DFT results

Task: estimate the HSE06 ΔSCF on r2SCAN+rVV10 geometries result for a surface Si atom (bonded to 3 N, and to O of the adsorbate; 0.2 Å below the adsorbate-free surface's top heavy atom) beside reacted O3 (split into O (on Si) and O2 (on N and Si)) on pristine (0001) facet of β-phase Si3N4 (adsorbate coverage of 0.67 per nm²) (remark: its lab check passed, but had no case like this; the surface is metastable, as it has a lower form; other products may be lower).
Answer: Si 2p3/2 core-electron binding energy (CEBE) from the adsorbate-free substrate's vacuum level on a scale anchored to one measured line 106.47 eV and silicon 2p3/2 core-electron binding energy shift (ΔCEBE) from the same level in the substrate -0.34 eV

Task: estimate the r2SCAN ΔSCF on r2SCAN+rVV10 geometries result for a Si atom (in C3H9Si; bonded to 3 C, and to Si of the surface) of the adsorbed product of the step SiMe3(NMe2) → SiMe3* + NMe2* on bare Si(100) slab with p(2×2) dimer buckling (adsorbate coverage of 0.85 per nm²) (remark: its lab check passed, but had no case like this; the product may have lower forms).
Answer: Si 2p3/2 core-electron binding energy (CEBE) from the adsorbate-free substrate's vacuum level on a scale anchored to one measured line 104.94 eV, silicon 2p3/2 core-electron binding energy shift (ΔCEBE) from the same level in the substrate 0.69 eV, Si 2p3/2 BE shift from the substrate line (initial-state part only) -0.34 eV and core-hole screening contribution to the Si 2p3/2 BE shift relative to the substrate signal 1.03 eV

Task: estimate the PBEsol ΔSCF on r2SCAN+rVV10 geometries result for a surface Si atom (bonded to 4 Ni and Si, and to O of the adsorbate; level with the adsorbate-free surface's top heavy atom) beside reacted WOCl4 (split into Cl3OW (on Ni and Si) and Cl (on Si)) on pristine NiSi(010) in the Pnma setting with b as the smallest lattice parameter (adsorbate coverage of 0.89 per nm²) (remark: its lab check passed, but had no case like this; the thin slab distorts; the surface is metastable, as it has a lower form; other products may be lower).
Answer: Si 2p3/2 BE (vs. EF, one-point calibration to experiment) 100.04 eV and silicon 2p3/2 core-electron binding energy shift (ΔCEBE) from the same level in the substrate 0.28 eV

Task: estimate the PBEsol ΔSCF on r2SCAN+rVV10 geometries result for a surface Si atom (bonded to 3 O, and to F of the adsorbate; 1.5 Å below the adsorbate-free surface's top heavy atom) beside reacted SiF4 (split into F3Si (on O) and F (on Si)) on dried non-crystalline SiO2 with strained, surface-exposed Si and free OH at an areal density of 1.4 nm⁻² (adsorbate coverage of 0.69 per nm²) (remark: its lab check passed, but had no case like this; one small patch, and a learned potential made the glass; the surface is metastable, as it has a lower form; other products may be lower).
Answer: Si 2p3/2 core-electron binding energy (CEBE) from the adsorbate-free substrate's vacuum level on a scale anchored to one measured line 109.12 eV and silicon 2p3/2 core-electron binding energy shift (ΔCEBE) from the same level in the substrate 0.55 eV

Task: estimate the PBEsol ΔSCF on r2SCAN+rVV10 geometries result for a surface Si atom (bonded to 3 Co and 3 Si, and to O of the adsorbate; 0.1 Å below the adsorbate-free surface's top heavy atom) beside intact adsorbed HCOOH on uncovered (111) face of CoSi2 with a terminal silicon–cobalt–silicon trilayer (adsorbate coverage of 0.91 per nm²) (remark: its lab check passed, but had no case like this; at best metastable, as a reacted form is lower).
Answer: Si 2p3/2 BE (vs. EF, one-point calibration to experiment) 99.86 eV and silicon 2p3/2 core-electron binding energy shift (ΔCEBE) from the same level in the substrate 0.28 eV

Task: estimate the RPBE ΔSCF on r2SCAN+rVV10 geometries result for a surface Si atom (bonded to 2 Si and 4 Ti, and to Si of the adsorbate; 0.1 Å below the adsorbate-free surface's top heavy atom) beside reacted trisilylamine (split into H8NSi3 (on Si and Ti) and H (on Si and Ti)) on bare TiSi2 (001) substrate (C54 phase) (adsorbate coverage of 0.64 per nm²) (remark: its lab check passed, but had no case like this; the thin slab distorts; the surface is metastable, as it has a lower form; other products may be lower).
Answer: Si 2p3/2 BE (vs. EF, one-point calibration to experiment) 99.22 eV and silicon 2p3/2 core-electron binding energy shift (ΔCEBE) from the same level in the substrate 0.14 eV

Task: estimate the r2SCAN ΔSCF on r2SCAN+rVV10 geometries result for a Si atom (bonded to O and 3 C) of intact adsorbed SiMe3(OEt) on clean (0001) surface of ruthenium (adsorbate coverage of 0.99 per nm²) (remark: its lab check passed, but had no case like this; at best metastable, as a reacted form is lower; the hole is probably overscreened in this small cell).
Answer: Si 2p3/2 BE (vs. EF, one-point calibration to experiment) 101.35 eV

Q: What does r2SCAN ΔSCF on r2SCAN+rVV10 geometries give for a Si atom (in Cl4HOSi2; bonded to O, Cl and Si, and to O of the surface) of the adsorbed product of the step O-Si(SiCl3)Cl2* + H2O → O-Si(SiCl3)Cl(OH)* + HCl (earlier: Si2Cl6 binds at O-H and loses Cl as HCl; SiCl3 = trichlorosilyl) on amorphous InGaZnO4 surface at a coverage of 6.9 OH per nm² (adsorbate coverage of 0.86 per nm²) (remark: its lab check passed, but had no case like this; one small patch, and a learned potential made the glass; the surface is metastable, as it has a lower form; the product may have lower forms)?
A: The Si 2p3/2 core-electron binding energy (CEBE) from the adsorbate-free substrate's vacuum level on a scale anchored to one measured line is 106.76 eV.

Task: estimate the PBEsol ΔSCF on r2SCAN+rVV10 geometries result for a Si atom (bonded to 3 C and Cl) of intact adsorbed SiMe3Cl on fluorinated (-111) surface of monoclinic HfO2 with 18.3 F atoms per nm² (adsorbate coverage of 0.76 per nm²) (remark: its lab check passed, but had no case like this; the surface is metastable, as it has a lower form; a bond of the surface opens).
Answer: Si 2p3/2 core-electron binding energy (CEBE) from the adsorbate-free substrate's vacuum level on a scale anchored to one measured line 107.96 eV

Task: estimate the PBEsol ΔSCF on r2SCAN+rVV10 geometries result for a Si atom (in C6H17N3Si; bonded to 3 N, and to 2 W of the surface) of reacted SiH(NMe2)3 (split into C6H18N3Si (on W) and H (on W)) on clean (110) surface of tungsten (adsorbate coverage of 0.88 per nm²) (remark: its lab check passed, but had no case like this; other products may be lower).
Answer: Si 2p3/2 BE (vs. EF, one-point calibration to experiment) 101.14 eV